Calculated properties

When Sn3Ge2C (I-4m2, #119) is calculated with SevenNet-0 (machine-learned potential) (remark: doubtful: it relaxed to a cell whose proportions differ from the given one's by over 8%), the formation energy is 0.47 eV per atom.

When Al3PdSr2 (P-6m2, #187) is calculated with GGA-PBEsol, the elastic Debye temperature is 270.3 K.

When InNaSe2 (P-3m1, #164) is calculated with r²SCAN, the lattice constant a is 3.980 Å, the lattice constant c is 7.058 Å, the density is 5.072 g/cm³, the mean distance to the nearest neighbour is 2.839 Å and the mean distance from Se to its 6 nearest neighbours is 2.902 Å.

We ran GFN1-xTB (tight binding) on Ga4InPAs4 (R3m, #160) (biaxially strained by +1.5% in the (0001) plane) and found that its energy relative to the unstrained cell is 3.808 meV/atom and its mean in-plane stress, positive in tension is 1.666 GPa.

We ran GGA-PBEsol on Mo6B3C (Amm2, #38) (biaxially strained by -0.5% in the (001) plane) and found that its lowest optical phonon at the zone centre (negative if imaginary) is 134.2 cm⁻¹.

We ran vdW-DF2 on Mn3Ge (P63/mmc, #194) and found that its volume is 12.8 Å³ per atom.

We ran r²SCAN on ScGa2N3 (Imm2) (remark: without LO-TO splitting) and found that its highest zone-center phonon frequency is 647 cm⁻¹.

When Zr2YN3 (I4/mmm, #139) is calculated with optB88-vdW, the formation energy is -2.02 eV per atom.

When GeSi2 (P3m1) (-1.2% uniaxial strain along [0001]) is calculated with Tersoff (force field), the energy relative to the unstrained cell is 1.564 meV/atom and the uniaxial stress, positive in tension is -2.008 GPa.

When Ni2SiO4 (Fd-3m, #227) is calculated with r²SCAN0, the calculated band gap is 6.37 eV.

When AlGa5P2As4 (R3, #146) (uniaxially strained by +3.6% along [1-100], zero transverse strain) is calculated with HSE (remark: without LO-TO splitting), the highest zone-center phonon frequency is 399 cm⁻¹.

When GaCdSbTe (Cm, #8) is calculated with HSE, the lattice constant a is 7.707 Å, the lattice constant b is 4.450 Å, the lattice constant c is 7.879 Å, the density is 5.611 g/cm³, the mean distance to the nearest neighbour is 2.711 Å and the mean distance from Ga to its 4 nearest neighbours is 2.690 Å.